crystal & symmetry & system & functional & remark & result \\
\hline
fluorine substituting for oxygen in amorphous indium gallium zinc oxide (In:Ga:Zn = 3:1:1) & - & O site, first coordination shell in the undefected structure: 2 Ga (1.85, 1.95 Å) + 1 In (2.16 Å) & DD-PBE0 & a learned potential made the glass; not checked against measurements; one site in one model & trap depth E$_{c}$ − E$_{t}$ (+1/-1) -1.23 eV \\
WC & P-6m2 & interstitial O, under 1 bar each of H2O and H2, if no compound forms & r²SCAN & not checked against measurements & log10 of the oxygen solubility (atoms per host atom) at 100 °C -61.8; log10 of the oxygen solubility (atoms per host atom) at 400 °C -35.5; log10 of the oxygen solubility (atoms per host atom) at 800 °C -23.2 \\
magnesia & Fm-3m & copper interstitial defect ($\mathrm{Cu_{i}}$) & r2SCAN with HSE06 band edges & a lower state may be missing; such peaks were too low in GaN & peak photon energy emitted if electron capture by the +2 charge state is radiative 4.19 eV \\
CH$_{3}$C(O)CHCCH$_{2}$/IrAl(110) with mixed Al/Ir termination & - & - & RPBE//rev-vdW-DF2 & the same calculation in rev-vdW-DF2 missed its lab check & E$_{ad}$ (negative = bound) -1.58 eV; E$_{f}$ [CH$_{4}$(g)/H$_{2}$O(g)/H$_{2}$(g) reference] 6.18 eV \\